crystal; symmetry; system; theory; remark; result
ZrHfO4; No. 7; Si–W defect pair (Si_Hf–W_Hf), polar orthorhombic, layer-by-layer Hf/Zr ordering on (001), defect charge -1, total spin 3/2, defect point group ≈ C1; HSE06; -; "total hafnium spin population 0.03 electrons; total oxygen spin population 0.64 electrons; total silicon spin population 0.00 electrons; total tungsten spin population 2.20 electrons; total zirconium spin population 0.13 electrons"
gallium interstitial close to the amorphous Al2O3/amorphous InGaZn4O7 interface; -; in a-Al2O3, 0.2 Å from interface 1, nearest neighbours 4 O (q = +3) and 3 O + 2 Zn (q = +1); HISS; "one site in one model; a metastable level in HSE06; the same calculation in HSE06 missed its lab check"; ε(+2/+1) − E_VBM, a-InGaZn4O7 2.43 eV
homogeneous gas-phase protolytic reaction between CrO2Cl2 and H2O2 producing CrO2(OOH)Cl and HCl; -; -; CCSD(T)//ωB97X-D3(BJ); the same calculation in ωB97M-V missed its lab check on transition metals' reaction enthalpies; enthalpy change of the reaction at 298 K 5.2 kJ mol⁻¹
MgO; Fm-3m; Li on Mg's site next to a vacancy of O, charge -1; r²SCAN; leaves out electrons in basins with no nucleus; average Bader charge of 3 Mg atoms 4.3 Å from the defect center 1.66 e
O interstitial in amorphous In-Ga-Zn-O (In:Ga:Zn = 2:3:1); -; site whose q = 0 relaxed structure is a peroxide, cation distances 2.09 Å (Ga), 2.26 Å (In) and 2.42 Å (In) for one O, 2.18 and 2.28 Å (both In) for the other, n-type limit with E_F at the CBM, ½O2 reservoir; HSE06; "a learned potential made the glass; not checked against measurements, and a related check on crystals missed; one site in one model"; energy required to form the defect in charge state 0 0.93 eV
Ca-Ta co-doped m-Hf0.5Zr0.5O2 (P21/c), 6.25 cat% Ca and 12.5 cat% Ta; -; zero pressure, one Hf13Zr13Ta4Ca2O64 SQS; r²SCAN; -; "mean static k value at fixed strain 19.6; lowest principal low-frequency permittivity at constant strain, electronic plus ionic 15.9; second-largest principal static permittivity at constant strain 20.5; largest principal static relative permittivity ε^S 22.4"
substitutional N at the O site in a-InGaZnO with In:Ga:Zn = 5:1:6; -; charge 0, with N bonded to Zn at 1.81 Å, Ga at 1.87 Å, In at 2.12 Å; r²SCAN; a learned potential made the glass; Bader partial charge on that nitrogen -1.14 e
dissociation of adsorbed SiHCl3 into SiCl3* and H* on the Ru/Si-terminated (110) surface of CsCl-type RuSi at an extra Si precoverage of 14.4 nm⁻²; -; 0.97 nm² of surface per periodic cell; rev-vdW-DF2; "this method missed its lab check on clean surfaces' barriers; the clean surface's value is doubtful; it binds differently on the clean surface"; ΔΔE_TS (covered − clean, each vs. gas phase) 0.72 eV
AlRh; No. 221; Ru at the Al position (Ru_Al), rich limits from the elemental reference phases or the onset of spontaneous vacancy formation, neglecting secondary compound phases; RPBE on r2SCAN geometries; not checked against measurements; "heat of solution of bulk ruthenium at the Rh-rich limit 1.61 eV; heat of solution of bulk ruthenium at the Al-rich limit 3.20 eV"
aqueous GaCl2(H2O)-AsH2 + OH⁻ reaction (Ga–As cleavage, GaAs cluster model); -; 3 extra explicit H2O, [etchant] = 1 M, hydrolysis pathway; ωB97M-V/C-PCM//B3LYP-D4; "this method missed its lab check; the change with temperature is unreliable; the metal has fewer neighbors than in many solids, so may react far more easily than its film; the metal may hold too few waters; ωB97M-V's barriers on metals are below measured ones"; log10 of the Eyring rate constant per bond (s⁻¹) at 80 °C and 1 M etchant -1.5
antipolar orthorhombic (Pbca) ZrO2 with Ti on 12.5% of the cation sites; -; clamped to the polar phase's (001) plane at 0% biaxial strain, in its own lowest orientation, one quasi-random Zr28Ti4O64 cell; r2SCAN+rVV10; -; "mean net Bader charge of Ti 2.36 e; mean net Bader charge of Zr 2.69 e; mean net Bader charge of O -1.32 e"
GaN; -; In–vacancy defect pair (In_Ga–V_Ga), M_tot = 3 μ_B at q = 0, M_tot = 2 μ_B at q = -1; HISS; "the spin is unsure; such values missed their lab check"; "vertical luminescence energy for conduction-band electron capture, initial defect charge 0 1.53 eV; Franck-Condon photoionization energy for electron release from charge -1 2.96 eV; vertical emission energy for radiative hole capture at charge state -1 1.10 eV; vertical photoionization energy for hole emission from charge state 0 2.53 eV"
Si vacancy near the Al2O3/Si(001) interface; -; in Si, 4.6 Å from interface 1 (upper Si(001) face in contact with Al2O3), site coordinated by 4 Si; TASK; "one site in one model; a metastable level in HSE06; a nearby site is lower; a lower state of another sort isn't counted; includes a wider rearrangement of the stack; not converged with the cell's size; the same calculation in HSE06 missed its lab check"; 0/-1 trap level above the silicon valence band edge 0.81 eV
α-Al2O3; R-3c; interstitial P; HSE06; the guest may have taken a host atom's site; nearest-neighbor P-Al distance (charge state -3) 2.09 angstrom
Be and Hf co-doped wurtzite AlN (8.33% and 8.33% of cation sites, respectively); -; zero stress, single Al40Be4Hf4N48 SQS, lowest-energy unconstrained switching path found, 48 f.u. reversed; r2SCAN+rVV10; not checked against measurements; energy barrier to polarisation reversal, ΔE_b 74.3 meV per formula unit
amorphous indium zinc oxide with an atomic In:Zn ratio of 1:1; -; O atom (bonded to 2 In and 2 Zn at 1.97 to 2.27 Å), no defects, quench #5; LAK on r2SCAN geometries; "such values missed their lab check; a learned potential made the glass"; ¹⁷O QCC (C_Q) 2.14 MHz
bare monoclinic HfO2(-111); -; ligand transfer O* + TaF5 → O-TaF4* + F*, which hands F to a top Hf atom (originally bonded to 6 O), 1.31 nm² cell; transition-state theory on rev-vdW-DF2//r2SCAN+rVV10; "not checked against measurements; a higher saddle may lie on the way"; "base-10 logarithm of the forward rate constant in s⁻¹ at 150 °C, with the adsorbed state as the initial state 3.4; base-10 logarithm of the forward rate constant in s⁻¹ at 250 °C, with the adsorbed state as the initial state 5.0; base-10 logarithm of the forward rate constant in s⁻¹ at 350 °C, with the adsorbed state as the initial state 6.1"
amorphous In-Ga-Zn oxide (In:Ga:Zn = 1:3:6); -; "Ga atom (bonded to 4 O; 3.16 Å from the defect) at interstitial H (charge -1; as H on metal; nearest metals Zn at 1.7 Å, Zn at 1.8 Å, Zn at 1.9 Å, Zn at 2.4 Å and Ga at 3.1 Å)"; HSE06 on r2SCAN geometries; "such values missed their lab check; a learned potential made the glass; usually not the lowest form at this charge; includes a lasting rearrangement of the glass"; gallium-71 quadrupolar coupling C_Q 8.6 MHz
wurtzite AlN; P63mc; Ca on Al's site next to S on N's site, in its lowest form at each charge; HSE06; not checked against measurements; "shift of the defect formation energy on -1.5% hydrostatic volume change, q = +1, Fermi level pinned at the valence band maximum 474 meV; shift of the defect formation energy on +1.5% hydrostatic volume change, q = +1, Fermi level pinned at the valence band maximum -463 meV; strain-induced shift in formation energy under -2% in-plane biaxial strain on (001), q = +1, E_F = E_VBM 906 meV; strain-induced shift in formation energy under +2% in-plane biaxial strain on (001), q = +1, E_F = E_VBM -888 meV; formation enthalpy change of the defect in charge state +1 with uniaxial loading along [100] to -1% strain, preferred orientation, Fermi energy at the valence-band edge 145 meV; formation enthalpy change of the defect in charge state +1 with uniaxial loading along [100] to +1% strain, preferred orientation, Fermi energy at the valence-band edge -165 meV"
polar orthorhombic (Pca21) ZrO2 with N on 3.12% of the anion sites and compensating vacancies on 1.56% of the O sites; -; (111) film at -2% biaxial strain, Zr32O61N2 cell, lowest unconstrained path found for polarization reversal in 32 formula units; r2SCAN+rVV10; not checked against measurements; energy barrier to polarisation reversal, ΔE_b 24.0 meV per formula unit
near-interface V_O, amorphous Al2O3 on 1L WSe2; -; at a depth of 2.5 Å in amorphous Al2O3 from interface 2, 3-fold coordinated by Al; HISS; "one site in one model; shallow levels aren't counted; a lower structure may be missing"; "ground-state charge for an electron chemical potential at the VBM of monolayer WSe2 2 e; q_stable (E_F = E_CBM of monolayer WSe2) 0.00 e"
uncoated RuO2(110) substrate; -; ordered monolayer of C6H6O (R-OH → RO* + H*, R = phenyl, H* on a surface anion); BEEF-vdW on rev-vdW-DF2 geometries; "not checked against measurements; r2SCAN+rVV10's magnetism here may be an artefact; a small difference, which magnifies errors; at one density or more, without spin, though the layer may be magnetic"; "ΔE_rxn per additional molecule for a coverage change from 2.55 to 3.40 nm⁻² (exothermic if negative) -0.7 eV; ΔE_rxn per additional molecule for a coverage change from 3.40 to 5.10 nm⁻² (exothermic if negative) -0.5 eV"
AlGa7As8; No. 216; W in an interstitial position (W_i), atomically ordered alloy; HSE06; "a lower state may be missing; a further charge may be stable; this method missed its lab check"; "highest stable charge state 2 e; lowest stable defect charge state 0.00 e"
the aqueous cleavage of the Ge-O bond of Ge(SiH3)3-OH (a cluster model of SiGe) by HCl; -; 3 further explicit waters, etchant at 1 mol/L, its parts already together, an alternative to the lowest path found, direct path with no adduct; PBE0-D3(BJ)/SMD//B3LYP-D4; this method missed its lab check; activation free energy at 25 °C (largest rise from the reactants or any earlier minimum) 23.8 kJ mol⁻¹